## Ga-on-Si substitution with 2 Ti and 4 Si neighbours in the film of the a-Ti$_{0.50}$Si$_{0.50}$-on-Si contact (site 1, sample 6)
HSE06 + spin-orbit coupling results
bulk-to-site segregation energy: -1.17 eV
shift in the Schottky barrier for electrons: 0.106 eV